Simulation summary

With DFT-LDA, we obtain for Ag2TiS3 [Cc] a directionally averaged hole effective mass (harmonic mean) of 1.151 m_e.